Calculations on a Mn atom (in C5H5Mn; bonded to 5 C, and to 2 O of the surface) of the adsorbed product of the step O-H* + MnCp2 → O-Mn(C5H5)* + CpH on α-cristobalite SiO2(101) with 4.9 single silanols per nm² (coverage 0.61 per nm²) with r2SCAN on r2SCAN+rVV10 geometries (remark: the product may have lower forms) yield a ground-state Bader charge of Mn of 1.38 e and a local spin magnetic moment on Mn in the ground state of 4.22 μ_B.